Calculated properties

r2SCAN predicts that Tl substituting for Al in ZrIrNiAl (space group F-43m) (1 in 8) has a density of states within about 0.4 eV of the Fermi level of 0.641 states/eV per atom.

LDA predicts that an isolated sheet of In5GaTeSe5 has a theoretical widest gap near the Fermi level of 1.267 eV and a theoretical gap between filled and empty levels of 1.267 eV.